| compound | symmetry | system | theory | remark | result |
|---|---|---|---|---|---|
| La2PtAl6Si4 | R-3m | (10-11) surface, 7.2 Å film | GGA-PBEsol | - | density of states within about 0.2 eV of the Fermi energy 0.349 states/eV per atom |
| V2PtSi2 | P4/mbm | - | rMS-RPBEl | - | density of states within about 0.4 eV of the Fermi energy 0.692 states/eV per atom |
| orthorhombic tungsten diphosphide | - | - | HSE | - | density of states within about 0.4 eV of the Fermi energy 0.123 states/eV per atom |
| intermetallic Zr2PdNi3In2 | No. 115 | zirconium-site yttrium, 1/8 substitution | HSE | - | energy of substitution -0.07 eV |
| intermetallic WFe2Al | No. 123 | - | HSE | doubtful: it includes the strain energy of another functional's geometry | formation energy 0.45 eV/atom |
| intermetallic Mg2Pt3Pd8(010) surface | No. 2 | 17.7 Å slab | BEEF-vdW | - | electron work function 4.70 eV |
| D022 VPt3 | I4/mmm | Fe substituting for Pt (site 2 of 2), 1 in 24 | r²SCAN | - | cell parameter a 3.846 Å; lattice constant c 7.929 Å; mean dopant–neighbour distance over the 12 closest atoms 2.729 Å; change in average atomic volume -0.408 % |
| ScInAl2N4 | R-3m | - | LDA (VWN) | - | calculated widest gap in the density of states around EF 1.233 eV; calculated energy gap between occupied and unoccupied states 1.233 eV |
| ordered Cd0.5Hg0.5Te | No. 14 | - | r2SCAN+D3(BJ) | - | calculated widest gap in the density of states around EF 1.111 eV; calculated energy gap between occupied and unoccupied states 1.111 eV |
| barium copper bismuth oxide (Ba2CuBiO6) | No. 139 | neutral bismuth vacancy, supercell of 40 atoms | HSE | - | calculated energy gap between occupied and unoccupied states 0.038 eV; highest spin moment of any atom 0.742 μ_B |
| Zr3Co2Ag | P4/mmm | - | r²SCAN | - | cell parameter a 3.151 Å; density 8.025 g/cm3; ⟨dNN⟩ 2.776 Å; mean Ag–neighbor distance (12 nearest neighbors) 3.073 Å |
| yttrium nickel silicide (Y2NiSi3) | No. 191 | neutral nickel-on-silicon antisite defect, pure-element reservoirs, 24-atom supercell | GGA-PBEsol | - | formation enthalpy 1.14 eV |
| 2H delafossite copper gallium oxide | - | gallium-site titanium, 1/8 substitution | HSE | - | calculated energy gap between occupied and unoccupied states 1.385 eV; total spin moment ms of the cell 0.998 μ_B; highest spin moment of any atom 0.901 μ_B |
| SrCaNb2O6 | I-42m | - | r2SCAN+rVV10 | - | formation energy -3.11 eV/atom |
| intermetallic AgZnGa(110) surface | No. 107 | 12.2 Å slab | HISS | - | calculated E_gap 0.00 eV |
| half-Heusler VRuSb | F-43m | - | r²SCAN | - | volume per atom 18.1 Å³/atom |
| cubic mercuric fluoride(110) surface | - | 9.8 Å slab | r2SCAN+SOC | - | ionisation energy 7.44 eV |
| indium gallium aluminum nitride (In4GaAl3N8) | No. 8 | neutral gallium-on-aluminum antisite defect (site 1 of 3), supercell of 32 atoms | GGA-PBEsol | - | calculated widest gap in the density of states around EF 0.761 eV; calculated energy gap between occupied and unoccupied states 0.761 eV |
| ScIn2AlGaN5 | No. 8 | - | HSE | doubtful | hole effective mass mh* harmonically averaged over directions 0.666 m₀ |
| cubic TiS2 | Fd-3m | Ta substituting for Ti, 1 in 16 | LDA | doubtful: it includes the strain energy of another functional's geometry | energy of substitution 0.52 eV |
| intermetallic Ru3CuAl4 | No. 47 | neutral aluminum-on-ruthenium antisite defect (8-fold site), pure-element reservoirs, 32-atom supercell | r²SCAN | - | formation enthalpy 1.32 eV |
| vanadium(III) oxyfluoride(100) surface | No. 92 | 9.2 Å slab | r2SCAN+D3(BJ) | - | ionisation energy 5.35 eV |
| Sr2LaSbO6 | No. 14 | neutral antimony vacancy, pure-element reservoirs, 40-atom supercell | GGA-PBEsol | doubtful: the cell isn't fully relaxed | formation enthalpy 12.83 eV |
| iron aluminum silicide (Fe2Al3Si) | No. 227 | - | PET-OMat-S (machine-learned potential) | - | formation energy -0.41 eV/atom |